optB88-vdW//rev-vdW-DF2 gives the reaction Pt(CH3)3Cp(g) + (CH3)3CNH2(g) → Pt(s) + CH3C(CH2)NH2(g) + 9/2 C2H4(g) (remark: this method missed its lab check, putting depositions too far uphill) an electronic reaction energy of 1.74 eV, a reaction free energy with each gas at 1 bar (200 °C) of -1.10 eV, a reaction free energy with each gas at 1 bar (300 °C) of -1.64 eV and a reaction free energy with each gas at 1 bar (400 °C) of -2.17 eV.